crystal  space group  system  functional  remark  result
CaMg2As2  P-3m1  (10-11) surface, ending in Mg over As, from the bulk band edges  r2SCAN  -  electron affinity 2.21 eV
Cu2InGaO4  P-3m1, No. 164  Sn_In  HSE06  -  transition level above valence band (+1/0) 1.79 eV; transition level below conduction band (+1/0) 0.07 eV
La3N2  P-3m1  -  r²SCAN+rVV10  -  volume 23.0 Å³/atom
Ba2OSe  Pmn21, No. 31  Se_i, optimal growth conditions for forming the defect  r²SCAN+rVV10 with HSE06 band edges  further charges may be stable  formation energy with Fermi level at valence band top (charge 0) 1.28 eV; formation energy with Fermi level at valence band top (charge -1) 3.11 eV; formation energy with Fermi level at valence band top (charge -2) 4.87 eV